Calculated properties

PW6B95-D3(BJ)//ωB97X-D3(BJ) predicts that the gas-phase reaction Al(CH3CH(CH3)O)(CH3)2 + cyclo[NHSiH2NHSiH2] → Al(NHSiH2NHSiH2OCH(CH3)2)(CH3)2 (second reactant: a molecular model of a silazane ring of two Si; surface modeled: silicon nitride) (remark: not checked against measurements; the new group bends back onto the metal, which a surface may not allow; a structure keeps a stray imaginary mode; the bond is only partly broken in the product) has a H(products) − H(reactants) at 298 K of -167.4 kJ mol⁻¹.

ωB97M(2)//PBE0-D3(BJ) gives the gas-phase reaction Y(NHtBu)3 → Y(NH2)(NHtBu)2 + Me2C=CH2 (remark: not checked against measurements) a molar enthalpy of reaction, Δ_rH_m, at 298 K of 68.4 kJ mol⁻¹.

r2SCAN-D4//PBE0-D3(BJ) gives the gas-phase reaction Al(CH3)2I → Al(CH3) + CH3I (remark: not checked against measurements) a 298 K enthalpy of reaction of 336.5 kJ mol⁻¹.

RPBE//PBE0-D3(BJ) predicts that the gas-phase reaction Al(CH3)2Cp → Al(CH2)Cp + CH4 (remark: not checked against measurements) has a 298 K enthalpy of reaction of 190.4 kJ mol⁻¹.

r2SCAN-D4//PBE0-D3(BJ) gives the gas-phase reaction P(OtBu)3 + NH3 → P(NH2)(OtBu)2 + tBuOH (remark: not checked against measurements) a molar enthalpy of reaction, Δ_rH_m, at 298 K of 33.2 kJ mol⁻¹.

RPBE//PBE0-D3(BJ) gives the gas-phase reaction AlHI2 → AlI2 + H (remark: not checked against measurements) a 298 K enthalpy of reaction of 300.6 kJ mol⁻¹.

PW6B95-D3(BJ)//ωB97X-D3(BJ) predicts that the gas-phase protolysis Rh(C2H4)2Cp + N2H4 → Rh(NH2NH)(C2H4)2 + CpH (remark: the same calculation in ωB97M-V missed its lab check on transition metals' reaction enthalpies) has a H(products) − H(reactants) at 298 K of 128.2 kJ mol⁻¹.

PBE0-D3(BJ)//ωB97X-D3(BJ) gives the gas-phase oxidative addition of HCl to Ir(Me-amd)(CO) to give IrH(Me-amd)Cl(CO) (Me-amd: N,N'-dimethylacetamidinate) (remark: the same calculation in ωB97M-V missed its lab check on transition metals' reaction enthalpies) a H(products) − H(reactants) at 298 K of -214.9 kJ mol⁻¹.

ωB97M(2)//PBE0-D3(BJ) predicts that the gas-phase reaction Al(EtCp)I2 → Al(EtCp)I + I (remark: not checked against measurements) has a 298 K enthalpy of reaction of 315.8 kJ mol⁻¹.

PBE0-D3(BJ)//ωB97X-D3(BJ) gives gas-phase ligand exchange between Rh(CH<sub>2</sub>CHCH<sub>2</sub>)<sub>3</sub> and Si<sub>2</sub>H<sub>6</sub> to form RhH(CH<sub>2</sub>CHCH<sub>2</sub>)<sub>2</sub> and CH<sub>2</sub>CHCH<sub>2</sub>SiH<sub>2</sub>SiH<sub>3</sub> (remark: not checked against measurements) a H(products) − H(reactants) at 298 K of 21.5 kJ mol⁻¹.

CCSD(T)//PBE0-D3(BJ) gives the gas-phase reaction SiH3N(CH3)2 → SiH2N(CH3)2 + H (remark: not checked against measurements) a 298 K enthalpy of reaction of 373.1 kJ mol⁻¹.

PBE0-D3(BJ) predicts that the gas-phase reaction Al(CH3)Cl2 → Al(CH3)Cl + Cl (remark: not checked against measurements) has a 298 K enthalpy of reaction of 483.7 kJ mol⁻¹ and a reaction entropy at 298 K and 1 bar of 140 J/(mol K).